Calculated properties

CH2C(C)CCCH on the (10-15) surface of ruthenium / rev-vdW-DF2 / d(C_ads–Ru_surf), shortest: 2.02 Å / longest carbon-carbon bond length in the adsorbate: 1.47 Å / internal C-H bond length of the adsorbate: 1.10 Å